DFT results

GGA-PBEsol predicts that tetragonal B1 Cd3 N3 (space group P4/mmm) (-1% [100] uniaxial strain) has a volume of 13 Å³ per atom. GGA-PBE gives rock-salt hafnium carbide ([001], [110] shear strain component = +2.25%) a density of states within about 0.2 eV of the Fermi level of 0.142 states/eV per atom.